Simulation summary

1. Ta₂Mn₃Ge [R3̄m, No. 166], Vac_Ge[0], 24-atom cell, μi = μi(pure element): HSE06 hybrid DFT (remark: doubtful: it includes the strain energy of another functional's geometry) defect formation energy 3.0 eV
2. ZrCuAl [P-62m]: r2SCAN meta-GGA volume 16 Å³ per atom
3. BaAu₂Si(110) slab [I4₁/amd, No. 141], film thickness 9.4 Å: r2SCAN meta-GGA calculated band gap 0.0 eV
4. Au₃SnP₇ [P2₁/m, No. 11], Al_Sn, 1 of 4 replaced: BLYP+D3 (remark: doubtful: it includes the strain energy of another functional's geometry) substitution energy -1.4 eV
5. YPSe4 [P-1], sheet, 2 layers: rVV10 (remark: doubtful) hole mass (harmonic mean over directions) 0.992 m_e
6. VNiP [P6̄2m, No. 189], Se_P (3-fold site), 1 of 9 replaced: AM05 density of states within about 0.4 eV of the Fermi level 0.957 states/eV per atom
7. HfS(110) slab [I4₁md, No. 109], film thickness 11.9 Å: DFT-LDA (remark: doubtful: it includes the strain energy of another functional's geometry) surface energy 2.0 J/m²
8. Mg2STe [R3m]: DFT (PBEsol) calculated smallest direct gap 1.380 eV